DFT results

According to HSE06 hybrid DFT, the barium–titanium complex (Ba$_{Hf}$–Ti$_{Hf}$) in monoclinic HfO$_{2}$ (P2$_{1}$/c) (q = -1, S = 1/2, approximately C1 symmetry) (remark: this charge is never the stable one) has a total spin-up minus spin-down population of the Ba atoms of 0.01 electrons, a total spin-up minus spin-down population of the Hf atoms of -0.02 electrons, a total spin-up minus spin-down population of the O atoms of 1.02 electrons and a total spin-up minus spin-down population of the Ti atoms of -0.01 electrons. According to rev-vdW-DF2//r²SCAN+rVV10, the reaction O-GaEt2* + O3 → O-GaEt(CH2CH2-OOOH)* (oxidant's insertion; following O-H* + GaEt3 → O-GaEt2* + C2H6; the grafted Ga is bonded to one O and one OH of the surface) on alpha-cristobalite SiO$_{2}$ (101) surface, single silanol coverage 4.9 /nm² (1.63 nm² simulation cell) (remark: not checked against measurements; a higher saddle may lie on the way; a lower path may exist; an electron probably moves on adsorption; its electronic state is in doubt; one determinant describes ozone poorly; the surface has already gained unpaired spins) has a forward reaction barrier from the adsorbed state of 0.65 eV.